- amorphous In-Ga-Zn oxide (In:Ga:Zn = 2:2:1), O atom (bonded to 3 Ga at 1.84 to 1.98 Å), defect-free, quenched sample 7: r2SCAN with semicore states (remark: such values missed their lab check; a learned potential made the glass) electric quadrupole coupling constant C_Q of the O-17 nucleus 4.76 MHz